Q: What does PBEsol+SOC give for Mg$_{4}$Ce$_{2}$PtCu intermetallic in No. 6?
A: The net magnetization is 0.18 μB per atom.

Task: estimate the DFT-HSE06 result for the calcium manganese ruthenium germanide CaMnRuGe$_{2}$ in No. 119.
Answer: net magnetization 0.62 μB per atom

Task: estimate the DFT-r2SCAN result for the (110) surface of Ti3Fe4Ga in P4/mmm (6.2 Å film) (remark: doubtful).
Answer: net magnetization 0.51 μB per atom

Task: estimate the r2SCAN+rVV10 result for MnGeS$_{4}$ in No. 12.
Answer: net magnetization 0.49 μB per atom

Task: estimate the DFT-PBEsol result for a (110)-oriented surface of Fe$_{4}$IrAl$_{5}$ intermetallic in No. 123 (4.1 Å thick).
Answer: net magnetization 0.81 μB per atom

Task: estimate the MS-PBEl result for the (010) surface of LiVTiSe4 in Cm (8.7 Å film) (remark: doubtful).
Answer: net magnetization 0.17 μB per atom

Task: estimate the HISS result for a (100)-oriented surface of Co$_{2}$AgCu intermetallic in No. 139 (5.3 Å thick) (remark: doubtful: the cells may be in different spin or electronic states, so their differences needn't come from the stated change).
Answer: net magnetization 0.99 μB per atom

Task: estimate the DFT-r2SCAN result for a (111)-oriented slab of titanium indium nitride Ti$_{6}$In$_{2}$N (~10 Å thick, indexed on the ordered crystal's axes, outermost In replaced by Al).
Answer: net magnetization 0.43 μB per atom